L10 IrMn in No. 123, +2.25% axial strain along [001] at fixed cross-section
functional: SCAN
density of electronic states g(E) within roughly 0.4 eV on either side of the Fermi level: 1.150 states/eV per atom
maximum site-projected spin moment: 3.408 Bohr magnetons

rhombohedral Ni6In5Sn in No. 155, +1.5% shear deformation between [0001] and [1-100]
functional: PBEsol
density of electronic states g(E) within roughly 0.4 eV on either side of the Fermi level: 0.544 states/eV per atom
strain energy: 0.601 meV/atom
shearing stress: 0.755 GPa

tetragonal SrFeRhP2 in No. 119
functional: optPBE-vdW
density of electronic states g(E) within roughly 0.4 eV on either side of the Fermi level: 0.490 states/eV per atom

tetragonal Ta5Mo in No. 123
functional: LDA
density of electronic states g(E) within roughly 0.4 eV on either side of the Fermi level: 1.155 states/eV per atom

trigonal NbMo3Se2Te6 in No. 156
functional: HSE06
density of electronic states g(E) within roughly 0.4 eV on either side of the Fermi level: 0.120 states/eV per atom
spin polarization around the Fermi energy: -22.68 %
maximum site-projected spin moment: 0.594 Bohr magnetons

orthorhombic HfVZnGa in No. 22
functional: HSE06
density of electronic states g(E) within roughly 0.4 eV on either side of the Fermi level: 0.456 states/eV per atom

orthorhombic NbCuZn2 in No. 65
functional: r2SCAN
density of electronic states g(E) within roughly 0.4 eV on either side of the Fermi level: 0.388 states/eV per atom

trigonal GeSn2 in No. 156, uniaxial strain ε = +4.5% along [0001]
functional: LDA
density of electronic states g(E) within roughly 0.4 eV on either side of the Fermi level: 0.166 states/eV per atom

tetragonal Sr5LaMg2Ag4 in No. 139
functional: LDA+U
density of electronic states g(E) within roughly 0.4 eV on either side of the Fermi level: 0.781 states/eV per atom

trigonal In3Al3N2As4 in No. 156
functional: HSE06
density of electronic states g(E) within roughly 0.4 eV on either side of the Fermi level: 0.040 states/eV per atom

WC-type zirconium monotelluride
functional: HSE06
density of electronic states g(E) within roughly 0.4 eV on either side of the Fermi level: 0.160 states/eV per atom

monoclinic Ca3Pb6BiSb2 in No. 12
functional: r2SCAN
density of electronic states g(E) within roughly 0.4 eV on either side of the Fermi level: 0.485 states/eV per atom
Hill shear modulus: 13.19 GPa
polycrystalline Young's modulus (Hill): 35.87 GPa
Voigt-Reuss-Hill Poisson ratio ν_VRH: 0.360
longitudinal sound velocity vl (polycrystalline): 2.674 km/s
isotropic aggregate VS: 1.249 km/s

monoclinic MgCdRh2Ge in No. 8
functional: LDA
density of electronic states g(E) within roughly 0.4 eV on either side of the Fermi level: 0.428 states/eV per atom

CuS in Fm-3m
functional: PBEsol+SOC
density of electronic states g(E) within roughly 0.4 eV on either side of the Fermi level: 0.501 states/eV per atom

tetragonal Sc2FeCuCo4C2 in No. 139
functional: r2SCAN
remark: doubtful: the cells may be in different spin or electronic states, so their differences needn't come from the stated change
density of electronic states g(E) within roughly 0.4 eV on either side of the Fermi level: 0.577 states/eV per atom
maximum zone-centre vibrational frequency of the computational cell: 706.0 cm⁻¹

Zr3AlCN in P-3m1
functional: HISS
density of electronic states g(E) within roughly 0.4 eV on either side of the Fermi level: 0.301 states/eV per atom

orthorhombic TaTi2Ni6Al3 in No. 71
functional: LDA (VWN)
density of electronic states g(E) within roughly 0.4 eV on either side of the Fermi level: 0.745 states/eV per atom

rhombohedral PdCu in No. 166
functional: HSE06
density of electronic states g(E) within roughly 0.4 eV on either side of the Fermi level: 0.306 states/eV per atom

orthorhombic Y4Te3Se5 in No. 42
functional: optPBE-vdW
density of electronic states g(E) within roughly 0.4 eV on either side of the Fermi level: 0.178 states/eV per atom

orthorhombic TiIrRhPt in No. 47
functional: WC
density of electronic states g(E) within roughly 0.4 eV on either side of the Fermi level: 0.566 states/eV per atom

orthorhombic Zr2TaRh in No. 65
functional: r2SCAN+D3(BJ)
density of electronic states g(E) within roughly 0.4 eV on either side of the Fermi level: 0.818 states/eV per atom

trigonal NbTi5C6 in No. 164, uniaxial strain ε = -1.5% along [0001]
functional: HISS
density of electronic states g(E) within roughly 0.4 eV on either side of the Fermi level: 0.140 states/eV per atom
strain energy: 3.929 meV/atom
stress along the uniaxial loading direction (positive for tension): -8.450 GPa

monoclinic Ga4Al2N4SbP in No. 8, (100) plane strained biaxially by +3%
functional: SOGGA
density of electronic states g(E) within roughly 0.4 eV on either side of the Fermi level: 0.180 states/eV per atom
strain energy: 15.25 meV/atom
average in-plane normal stress (+ tensile, − compressive): 5.838 GPa

rhombohedral SrCaPt3Zn in No. 160
functional: revTPSS
density of electronic states g(E) within roughly 0.4 eV on either side of the Fermi level: 0.351 states/eV per atom

monoclinic Ti2NbMo3 in No. 6
functional: rVV10
density of electronic states g(E) within roughly 0.4 eV on either side of the Fermi level: 0.932 states/eV per atom

rhombohedral gallium in No. 166
functional: PBEsol
density of electronic states g(E) within roughly 0.4 eV on either side of the Fermi level: 0.279 states/eV per atom

trigonal Co2PdAl3 in No. 164
functional: PBEsol
density of electronic states g(E) within roughly 0.4 eV on either side of the Fermi level: 0.513 states/eV per atom
spin polarization around the Fermi energy: 3.40 %
Hill shear modulus: 87.39 GPa
polycrystalline Young's modulus (Hill): 225.4 GPa
maximum zone-centre vibrational frequency of the computational cell: 360.3 cm⁻¹
maximum site-projected spin moment: 0.528 Bohr magnetons

orthorhombic Zr2AgAl in No. 65
functional: PBEsol
density of electronic states g(E) within roughly 0.4 eV on either side of the Fermi level: 0.740 states/eV per atom

monoclinic CaZn2GaAl in No. 5
functional: HSE06
density of electronic states g(E) within roughly 0.4 eV on either side of the Fermi level: 0.302 states/eV per atom

orthorhombic NbCo in No. 51
functional: PBEsol
density of electronic states g(E) within roughly 0.4 eV on either side of the Fermi level: 1.113 states/eV per atom
maximum zone-centre vibrational frequency of the computational cell: 247.0 cm⁻¹

Pd9AlIn2 in Immm, +1.6% biaxial strain in the (001) plane
functional: TM
density of electronic states g(E) within roughly 0.4 eV on either side of the Fermi level: 0.563 states/eV per atom

orthorhombic MnFeAl3 in No. 63
functional: PBEsol
density of electronic states g(E) within roughly 0.4 eV on either side of the Fermi level: 0.810 states/eV per atom
spin polarization around the Fermi energy: -62.68 %
Hill shear modulus: 68.50 GPa
polycrystalline Young's modulus (Hill): 179.3 GPa
maximum zone-centre vibrational frequency of the computational cell: 399.0 cm⁻¹
maximum site-projected spin moment: 1.339 Bohr magnetons